{"formula": "K1 Mn1 Sb1", "sg": "P4/nmm", "xc": "r2SCAN+rVV10", "average on-site IFC (K) [N/m]": 33, "average on-site IFC (Mn) [N/m]": 77, "average on-site IFC (Sb) [N/m]": 96}